Computed values

TASK gives Hg at the Cd position (site 1 of 2) in MgCdTe2 (P1, triclinic) (1 in 8) a calculated max. energy gap near EF of 2.602 eV and a calculated occupied-unoccupied gap of 2.602 eV.

r²SCAN+SOC gives a neutral Nb vacancy in NbWTe4 (P-3m1, trigonal) (48-atom cell) (remark: doubtful: the cells may differ in a second way, such as a distortion that only some of them made, so their differences needn't come from the stated change) a DOS near EF (about ±0.4 eV) of 0.387 states/eV per atom.

HSE06 predicts that In2Ga2AsSb3 (Pm, monoclinic) has a calculated occupied-unoccupied gap of 0.000 eV.

LDA gives Bi at the Sb position (next to 3 Pt and 1 Sb) in IrPt3Sb8 (R-3, rhombohedral) (12.5% Bi) (remark: doubtful) a DOS near EF (about ±0.4 eV) of 0.419 states/eV per atom.

PET-OMAD-S (machine-learned potential) gives CsLuTe2 (R-3m, rhombohedral) an arithmetic mean of the Voigt and Reuss shear moduli of 14.18 GPa, a Hill Young's modulus EH of 36.41 GPa, an elastic tensor component C11 of 43.40 GPa, an elastic tensor component C12 of 15.44 GPa, an elastic tensor component C13 of 21.16 GPa and an elastic tensor component C33 of 53.88 GPa.

SCAN+rVV10 gives Co at the Zn position in zincblende ZnO (1 in 16) (remark: doubtful: it includes the strain energy of another functional's geometry) a substitution energy E_sub of 0.95 eV.

LDA predicts that a 2D sheet of InGaSTe (remark: doubtful) has an ionization potential of 5.37 eV.

SevenNet-l3i5 (machine-learned potential) predicts that vanadium at the Ge position in MnCoGe (P6_3/mmc, hexagonal) (1 in 12) has a substitution energy E_sub of 0.34 eV.

r2SCAN gives MnPdNi4 (P4mm, tetragonal) a compression modulus of 185 GPa.

r2SCAN gives the (10-10) face of Co2AuCuSn4 (P-3m1, trigonal) (10.5 Å film) a specific surface energy of 1.09 J/m^2.

PBEsol predicts that a neutral Sn vacancy (next to 2 Ge and 2 Si) in SnGe6Si (Cm, monoclinic) (32-atom cell, from the pure elements) has a defect formation enthalpy ΔHf of 2.64 eV.

r²SCAN+D3(BJ) predicts that a 2D sheet of Hf2VTe6 (C2/m, monoclinic) (2 layers) has a cleaving energy of 0.36 J/m^2.

PBEsol predicts that Cs2GeBr5I (I4mm) (remark: doubtful: the gap is so narrow that the bands may be inverted) has an electron effective mass m* of 0.27 m_0.

MS-PBEl predicts that TaNbC (P3m1, trigonal) has a DOS near EF (about ±0.4 eV) of 0.334 states/eV per atom.

PBEsol predicts that La4PdPtN4 (Cmmm, orthorhombic) has a volume of 17.3 Å³ per atom.

r2SCAN predicts that Sr8ZnAg (Cmmm) has a ρ_calc of 3.243 g/cm^3, a mean nearest-neighbor separation of 3.665 Å, an a-axis length of 5.719 Å, a lattice constant b of 27.34 Å, a lattice parameter c of 5.726 Å and a mean nearest-neighbour (NN) distance of zinc for a coordination number of 8 of 3.412 Å.

PBEsol predicts that Ru at the Ir position in MgMoIr2 (P4/mmm, tetragonal) (1 in 16) has a DOS near EF (about ±0.4 eV) of 0.624 states/eV per atom.

PBEsol predicts that a (11-20) film of PtAg3 (about 8 Å thick ({110} on the underlying cubic axes), with Au for the outermost Ag) (remark: doubtful) has a DOS near EF (about ±0.2 eV) of 0.429 states/eV per atom.

SCAN+rVV10 predicts that a neutral N vacancy (next to 1 Al, 3 Sc and 2 Y) in YSc3Al2N6 (C2/m, monoclinic) (36-atom cell, from the pure elements) (remark: doubtful: it includes the strain energy of another functional's geometry) has a defect formation enthalpy ΔHf of 4.14 eV.

PBEsol predicts that Ga4AlAsSb4 (Cm, monoclinic) has a volume of 27.6 Å³ per atom.

PBEsol gives the (110) face of V4Mo4Cr (I4/mmm, tetragonal) (6.4 Å film) a vacuum work function of 4.81 eV.

HSEsol predicts that Cr substituting for Zr in 1T-ZrTe2 (P-3m1) (1 in 9) has a total spin magnetic moment of the cell of 2.892 μ_B and a maximum atom-resolved spin moment of 3.288 μ_B.

MACE-MPA-0 (machine-learned potential) gives neutral Hf on the Ni site in Hf4NiSi (P4/mcc, tetragonal) (24-atom cell, from the pure elements) a defect formation enthalpy ΔHf of 2.30 eV.

r²SCAN+rVV10+SOC gives Ti2WMoC4 (R3m, rhombohedral) a calculated band gap Eg of 0.00 eV.

optPBE-vdW gives the (001) face of YZn2Sn2 (Cmcm, orthorhombic) (4.3 Å film) a vacuum work function of 4.40 eV.

HISS gives Ca2LaYGa4Ge4 (C2/m, monoclinic) a calculated band gap Eg of 0.00 eV.

Measurements on undoped BaMoO4 (scheelite, I41/a) find an optical gap of 4.3 eV (powder, solid-state synthesis at 900 C, crystallite size 154 nm, UV-Vis absorption). HSE06 predicts that Lu at the Mo position in scheelite-type BaMoO4 (I4_1/a, tetragonal) (1 in 4) has a calculated max. energy gap near EF of 2.373 eV, a calculated occupied-unoccupied gap of 1.134 eV, a total spin magnetic moment of the cell of 3 μ_B and a maximum atom-resolved spin moment of 0.838 μ_B.

MS0 gives CaZnSi (P6_3/mmc, hexagonal) a DOS near EF (about ±0.4 eV) of 0.232 states/eV per atom.

OFR2 gives a neutral S vacancy (site 2 of 4) in TaNb2MoS8 (Pmm2) (24-atom cell) a DOS near EF (about ±0.4 eV) of 0.441 states/eV per atom.

HSE06 gives neutral Al on the Ir site (11-fold site) in Ir3Al4 (R-3m, rhombohedral) (28-atom cell) a DOS near EF (about ±0.4 eV) of 0.228 states/eV per atom.

r2SCAN gives Co2TiSnO6 (R3, rhombohedral) a maximum atom-resolved spin moment of 2.681 μ_B and a mixing energy relative to CoTiO3 and CoSnO3 in the R-3 structure of 25.80 meV atom⁻¹.

LDA predicts that a neutral Ti interstitial in ZrTiCSe (P63mc) (32-atom cell, from the pure elements) (remark: doubtful: it includes the strain energy of another functional's geometry) has a defect formation enthalpy ΔHf of 3.27 eV.